Simulation summary

r²SCANh gives InBiS2 (R-3m) an atomic volume of 26.3 A^3/atom.
r²SCAN predicts that Ta$_3$Ru (P4/mmm) (remark: without LO-TO splitting) has a highest Γ-point phonon frequency of 201 cm-1.
r²SCAN gives CaGaAlSe$_2$S$_2$ (P2$_1$) ((010) biaxial strain, ε = +0.8%) a strain energy per atom of 1.100 meV/atom and an average of the two in-plane principal stresses (tension taken as positive) of 0.890 GPa.
GGA-PBEsol predicts that Hf$_3$ZrAl$_2$ (P-3m1) (remark: without LO-TO splitting) has a highest Γ-point phonon frequency of 303 cm-1.
HISS+SOC gives OsOBr$_2$ (Immm) (in the OsOCl$_2$ lattice) a mean density of states in a window of roughly ±0.2 eV centred on E$_F$ of 0.188 states/eV per atom and a Fermi velocity averaged over the Fermi surface of 9.492 10⁵ m/s.
r²SCAN predicts that MoBr3 (R-3c) (remark: not the ground state; doubtful: two programs disagree under PBEsol) has a calculated energy gap of 1.17 eV.
HSE predicts that rhombohedral LiFeZr2O6 (No. 146) (remark: without LO-TO splitting) has a highest Γ-point phonon frequency of 716 cm-1.
r²SCAN predicts that Al$_3$InS$_4$Se$_2$ (Cm) has a lowest optical phonon frequency at Γ (imaginary shown as negative) of 53.49 cm-1.
GGA-PBEsol gives CaZn$_2$Ga$_3$ (P6/mmm) an atomic volume of 18.4 A^3/atom.
MS1 gives TiGaAl (P-6m2) a heat of formation of -0.34 eV per atom.
EAM (force field) predicts that TaNiCuAl (F-43m) has an atomic volume of 14.0 A^3/atom.
WC gives CuRhAl2 (P4/mmm) a mean density of states in a window of roughly ±0.4 eV centred on E$_F$ of 0.363 states/eV per atom.
r²SCAN gives Pb6S2TeSe3 (Amm2) an atomic volume of 29.7 A^3/atom.
SevenNet-l3i5 (machine-learned potential) gives Cs$_6$OTe$_2$ (P-3m1) an atomic volume of 43.8 A^3/atom.
WC gives ErTeF (P4/nmm) a net spin moment of 0.89 Bohr magnetons per atom.
HSE predicts that TaRu$_3$Ga$_2$ (P4/mmm) has a Voigt–Reuss–Hill shear modulus of 124.2 GPa, a VRH-averaged elastic modulus E of 318.6 GPa, an elastic constant C$_{11}$ of 445.8 GPa, an elastic constant C$_{12}$ of 152.6 GPa, an elastic constant C$_{13}$ of 147.6 GPa and an elastic constant C$_{33}$ of 412.4 GPa.